{"compound": "HfCu8In3", "space_group": "P3m1", "system": "neutral Hf-on-Cu antisite (site 4 of 4), 36-atom cell", "method": "r2SCAN+SOC", "density of states within about 0.4 eV of the Fermi level [states/eV per atom]": 0.378}
{"compound": "SrY2Ag2Al7", "space_group": "C2/m", "system": "neutral Y-on-Ag antisite, 36-atom cell", "method": "HSE06", "density of states within about 0.4 eV of the Fermi level [states/eV per atom]": 0.330}
{"compound": "Sc2AsTe", "space_group": "C2/m, monoclinic", "method": "PBEsol", "density of states within about 0.4 eV of the Fermi level [states/eV per atom]": 0.450}
{"compound": "CaIr2Ge2", "space_group": "I4/mmm, tetragonal", "system": "Pt_Ir defect, substitution level 1/10", "method": "r²SCAN", "density of states within about 0.4 eV of the Fermi level [states/eV per atom]": 0.278}
{"compound": "Pt3In8Ga", "space_group": "Pm-3m, cubic", "system": "neutral V_Pt defect, 24 atoms per supercell", "method": "r²SCAN", "density of states within about 0.4 eV of the Fermi level [states/eV per atom]": 0.337}
{"compound": "Cu4Zn3", "space_group": "R-3, rhombohedral", "method": "r²SCAN", "density of states within about 0.4 eV of the Fermi level [states/eV per atom]": 0.266}
{"compound": "PdCuZn2", "space_group": "P4/mmm, tetragonal", "system": "Pt_Pd defect, substitution level 1/8", "method": "r²SCAN", "density of states within about 0.4 eV of the Fermi level [states/eV per atom]": 0.307}
{"compound": "SrPd2Ga3", "space_group": "P6/mmm, hexagonal", "system": "Zr_Sr defect, dopant: Zr, 25%", "method": "HSE06", "density of states within about 0.4 eV of the Fermi level [states/eV per atom]": 0.384}
{"compound": "Au8In", "space_group": "I4/mmm, tetragonal", "method": "r2SCAN+rVV10+SOC", "density of states within about 0.4 eV of the Fermi level [states/eV per atom]": 0.309}
{"compound": "TiIr7", "space_group": "Fm-3m, cubic", "method": "MS-B86bl", "density of states within about 0.4 eV of the Fermi level [states/eV per atom]": 0.747}
{"compound": "CoIn6", "space_group": "P4/mmm, tetragonal", "method": "rVV10", "density of states within about 0.4 eV of the Fermi level [states/eV per atom]": 0.623}
{"compound": "Sr6AgIn", "space_group": "C2/m", "system": "neutral Ag vacancy, 32-atom cell", "method": "optB88-vdW", "density of states within about 0.4 eV of the Fermi level [states/eV per atom]": 0.924}
{"compound": "Sc2C (discandium carbide)", "space_group": "P-3m1, trigonal", "system": "Zr_Sc defect, substitution level 1/18", "method": "PBEsol", "density of states within about 0.4 eV of the Fermi level [states/eV per atom]": 0.835}
{"compound": "Zr6FeGa2", "space_group": "P-62m", "system": "Pb substituting for Ga, 1 in 6", "method": "PBEsol", "density of states within about 0.4 eV of the Fermi level [states/eV per atom]": 1.030}
{"compound": "NbPd3Zn2", "space_group": "P4/mmm", "method": "LDA", "density of states within about 0.4 eV of the Fermi level [states/eV per atom]": 0.422}
{"compound": "CaAu6Ga2", "space_group": "P-31m, trigonal", "method": "r²SCAN", "density of states within about 0.4 eV of the Fermi level [states/eV per atom]": 0.320}
{"compound": "AgSnMnTe3", "space_group": "P21/m, monoclinic", "method": "HISS", "density of states within about 0.4 eV of the Fermi level [states/eV per atom]": 0.275, "spin polarisation near the Fermi level [%]": 65.47, "largest spin moment on one atom [μB]": 4.447}
{"compound": "Pd9NiIn2", "space_group": "P4/mmm, tetragonal", "system": "Fe_Pd defect (site 3 of 4), substitution level 1/18", "method": "HSE06", "remark": "doubtful: the cells may be in different spin or electronic states, so their differences needn't come from the stated change", "density of states within about 0.4 eV of the Fermi level [states/eV per atom]": 0.430, "spin polarisation near the Fermi level [%]": -18.24, "net spin moment of the cell [μB]": 7.916}
{"compound": "Ti3NbC2N2", "space_group": "R3m, rhombohedral", "method": "r²SCAN", "density of states within about 0.4 eV of the Fermi level [states/eV per atom]": 0.362}
{"compound": "Sr2In3", "space_group": "C2/m", "system": "Ag substituting for In (9-fold site), 1 in 18", "method": "HSE06", "density of states within about 0.4 eV of the Fermi level [states/eV per atom]": 0.580}
{"compound": "SrIr2GaSn", "space_group": "Cmme", "system": "Pb substituting for Sn, 1 in 6", "method": "vdW-DF", "density of states within about 0.4 eV of the Fermi level [states/eV per atom]": 0.440}
{"compound": "Nb2Te", "space_group": "C2/m", "method": "r2SCAN+SOC", "density of states within about 0.4 eV of the Fermi level [states/eV per atom]": 0.576}
{"compound": "PdIn2", "space_group": "C2/m", "system": "Ge substituting for In (11-fold site), 1 in 24", "method": "r²SCAN", "density of states within about 0.4 eV of the Fermi level [states/eV per atom]": 0.356}
{"compound": "Zr2Ni2Sn", "space_group": "P42/mnm", "method": "r²SCAN", "density of states within about 0.4 eV of the Fermi level [states/eV per atom]": 0.518}